Simulation summary

Q: What does EAM (force field) give for the (100) surface of Ni7Al [I4/mmm] (7.0 Å film)?
A: The E_surf is 2.05 J m-2.

Q: What does DFT-PBEsol give for a (010)-oriented monoclinic CoMnS3 surface [P21/m] (6.5 Å thick) (remark: doubtful)?
A: The mean NN distance is 2.130 angstrom, the slab thickness between the outermost nuclei is 5.518 angstrom and the minimum atomic pair distance r_min is 2.092 angstrom.

Task: estimate the r2SCAN+D3(BJ) result for Nb substituting for Ga in chalcopyrite AgGaSe2 [I-42d] (1 in 8).
Answer: calculated largest Eg near the Fermi energy 0.501 eV and calculated HOMO-LUMO gap 0.000 eV
When undoped AgGaSe2 (chalcopyrite, I-42d) is measured, the band gap is 1.8 eV (298 K, direct).

Q: What does HISS+SOC give for the (11-20) face of rhombohedral LiNbO2 (lithium niobite) [R3m] (7.2 Å thick)?
A: The conduction band minimum below the vacuum level is 2.35 eV.

Q: What does r2SCAN+D3(BJ)-ATM give for a (101)-oriented tetragonal Sc2BiO2 surface [I4/mmm] (3.5 Å thick)?
A: The density of electronic states g(E) within roughly 0.2 eV on either side of the Fermi level is 0.293 states/eV per atom.

Q: What does DFT-PBEsol give for a (100)-oriented tetragonal Ti4CrGa3 surface [I4/mmm] (10.7 Å thick)?
A: The E_surf is 1.92 J m-2.

Task: estimate the r2SCAN+SOC result for TaSeTe [P3m1] (remark: doubtful: it includes the strain energy of another functional's geometry).
Answer: E_f -0.62 eV atom⁻¹

Q: What does DFT-HSE06 give for a film, in (010) orientation, of Ti4In (film thickness ca. 8 Å, Miller indices {001} in the underlying tetragonal lattice, Al substitution at the outermost In positions)?
A: The calculated electronic band gap is 0.00 eV.